{"compound": "clean amorphous HfO2", "system": "reaction [C6H5N]H* + HfCl4 → [C6H5N]HfCl3* + HCl at a full inhibitor layer of aniline (bound by aniline → C6H6N* + H*; 1.7 per nm²), less one molecule per cell,, 1.19 nm² cell", "method": "ωB97M-V//r²SCAN+rVV10", "remark": "not checked against measurements; from a constrained structure, not a true saddle; one patch of a glass that a learned potential made; the reference layer relaxed to a lower form; the true top may be higher", "transition-state energy relative to the separated reactants [eV]": -1.33, "activation barrier from the adsorbed state [eV]": 2.09}
{"compound": "Ru(0001), with a quarter layer of O in hcp hollows (2×2)", "system": "reaction Ru(EtCp)2 → C14H17Ru* + H* (by C-H scission, on the surface's metal atoms; Ru(EtCp)2 = bis(ethylcyclopentadienyl)ruthenium) at a full inhibitor layer of aniline (bound by aniline → C6H6N* + ½ H2; 4.0 per nm²), 1.76 nm² cell", "method": "rev-vdW-DF2//r²SCAN+rVV10", "remark": "not checked against measurements", "transition-state energy relative to the separated reactants [eV]": 1.56, "activation barrier from the adsorbed state [eV]": 2.16, "shift of the transition-state energy by the inhibitor, inhibited less uninhibited surface, each at its best site [eV]": 2.38, "reaction energy from the separated reactants to the adsorbed products [eV]": 0.95}
{"compound": "amorphous SiO2 with 4.1 OH per 100 Å² of surface", "system": "reaction [C4H12NSi]* + CoCp(CO)2 → [C4H12NSi]Co(C5H5)(CO)* + CO (CoCp(CO)2 = dicarbonyl(cyclopentadienyl)cobalt) at a full inhibitor layer of bis(dimethylamino)dimethylsilane (bound by SiMe2(NMe2)2 + H* → SiC4H12N* + C2H7N; 2.1 per nm²), 1.45 nm² cell", "method": "rev-vdW-DF2//r²SCAN+rVV10", "remark": "not checked against measurements; one patch of a glass that a learned potential made; the slab has a lower form", "transition-state energy relative to the separated reactants [eV]": 1.59, "activation barrier from the adsorbed state [eV]": 2.19, "reaction energy from the separated reactants to the adsorbed products [eV]": 1.48, "overall energy change of reaction from isolated reactants to isolated products [eV]": 1.66}
{"compound": "rutile SnO2(110), hydroxylated (terminal OH: 4.7 nm⁻², bridging OH: 4.7 nm⁻²)", "system": "reaction O-H* + Ru(EtCp)2 → O-Ru(EtCp)* + EtCpH (Ru(EtCp)2 = bis(ethylcyclopentadienyl)ruthenium), 1.29 nm² cell", "method": "HSE06-D3(BJ)//r²SCAN+rVV10", "remark": "r2SCAN+rVV10 missed its lab check on barriers; sensitive to the slab's thickness", "transition-state energy relative to the separated reactants [eV]": 1.58}
{"compound": "clean Co(0001) surface", "system": "reaction Ru(tmm)(CO)3 → C7H5O3Ru* + H* (by C-H scission; Ru(tmm)(CO)3 = tricarbonyl(trimethylenemethane)ruthenium) at a full inhibitor layer of butanal (bound by butanal → C4H7O* + ½ H2; 6.1 per nm²), less one molecule per cell,, 1.47 nm² cell", "method": "r²SCAN+rVV10", "remark": "not checked against measurements; an unconfirmed saddle; the inhibitors move aside, over an unknown barrier; the reference layer relaxed to a lower form; the top may be a constrained point on the way into the layer", "transition-state energy relative to the separated reactants [eV]": 1.41, "activation barrier from the adsorbed state [eV]": 1.79, "shift of the transition-state energy by the inhibitor, inhibited less uninhibited surface, each at its best site [eV]": 3.80}
{"compound": "clean Cu(111) surface", "system": "reaction Ru(EtCp)2 → C14H17Ru* + H* (by C-H scission; Ru(EtCp)2 = bis(ethylcyclopentadienyl)ruthenium) at a full inhibitor layer of butyl(dimethylamino)dimethylsilane (bound by SiMe2(nBu)(NMe2) → SiC8H20N* + ½ H2; 1.3 per nm²), 1.48 nm² cell", "method": "optB88-vdW//r²SCAN+rVV10", "remark": "not checked against measurements; an unconfirmed saddle", "transition-state energy relative to the separated reactants [eV]": 0.91, "activation barrier from the adsorbed state [eV]": 2.01, "shift of the transition-state energy by the inhibitor, inhibited less uninhibited surface, each at its best site [eV]": 0.73}
{"compound": "hydroxylated hexagonal La2O3(0001) slab with a surface OH concentration of 10.0 nm⁻²", "system": "reaction Ru(tmm)(CO)3 → RuC7H6O3* (in which the surface's O-H bond parts; Ru(tmm)(CO)3 = tricarbonyl(trimethylenemethane)ruthenium) at a full inhibitor layer of aniline (bound by aniline + OH* → C6H6N* + H2O; 3.3 per nm²), less one molecule per cell,, 1.20 nm² cell", "method": "rev-vdW-DF2//r²SCAN+rVV10", "remark": "not checked against measurements; the slab has a lower form; the surface has many forms, and lower ones may exist", "transition-state energy relative to the separated reactants [eV]": 0.31, "activation barrier from the adsorbed state [eV]": 0.95, "shift of the transition-state energy by the inhibitor, inhibited less uninhibited surface, each at its best site [eV]": 0.33}
{"compound": "amorphous TiO2 with 4.1 OH per 100 Å² of surface", "system": "reaction Mo(C6H6)2 → Mo(C6H6)* + C6H6, 1.46 nm² cell", "method": "rev-vdW-DF2//r²SCAN+rVV10", "remark": "r2SCAN+rVV10 missed its lab check on barriers; a lower path may exist; a spin crossing wasn't calculated; a structure isn't fully relaxed; one patch of a glass that a learned potential made; the saddle covers only part of the step; the saddle may be that of another motion", "transition-state energy relative to the separated reactants [eV]": 0.09}
{"compound": "a-WO3 with 4.1 OH/nm² (W native oxide model)", "system": "reaction O-H* + HfCl4 → O-HfCl3* + HCl at a full inhibitor layer of butylphosphonic acid (bound by BuPO3H2 + OH* → PC4H10O3* + H2O; 1.4 per nm²), 1.46 nm² cell", "method": "optB88-vdW//r²SCAN+rVV10", "remark": "not checked against measurements; one patch of a glass that a learned potential made", "transition-state energy relative to the separated reactants [eV]": -0.46, "activation barrier from the adsorbed state [eV]": 0.76, "shift of the transition-state energy by the inhibitor, inhibited less uninhibited surface, each at its best site [eV]": 0.32, "reaction energy from the separated reactants to the adsorbed products [eV]": -1.19, "overall energy change of reaction from isolated reactants to isolated products [eV]": -0.79}
{"compound": "bare TiN(100)", "system": "reaction [C6H5O3P]H* + Ru(EtCp)2 → [C6H5O3P]Ru(EtCp)* + EtCpH (Ru(EtCp)2 = bis(ethylcyclopentadienyl)ruthenium) at a full inhibitor layer of phenylphosphonic acid (bound by PhPO3H2 → PC6H6O3* + ½ H2; 4.5 per nm²), 1.78 nm² cell", "method": "rev-vdW-DF2//r²SCAN+rVV10", "remark": "not checked against measurements; from a constrained structure, not a true saddle", "transition-state energy relative to the separated reactants [eV]": 6.65}
{"compound": "clean Ir(111) surface", "system": "reaction Ru(EtCp)2 → C14H17Ru* + H* (by C-H scission; Ru(EtCp)2 = bis(ethylcyclopentadienyl)ruthenium), 1.02 nm² cell", "method": "r²SCAN+rVV10", "remark": "this method missed its lab check on barriers; a higher saddle may lie on the way; crowded by its periodic images", "transition-state energy relative to the separated reactants [eV]": -2.14}
{"compound": "clean Pt(111) surface", "system": "reaction C4H7O* + H2 → butanal + H* at a full inhibitor layer of butanal (bound by butanal → C4H7O* + ½ H2; 5.4 per nm²), 1.67 nm² cell", "method": "optB88-vdW//r²SCAN+rVV10", "remark": "r2SCAN+rVV10 missed its lab check on layers' densities and losses; a barrierless path may exist; a higher saddle may lie on the way; an unconfirmed saddle", "transition-state energy relative to the separated reactants [eV]": 0.67}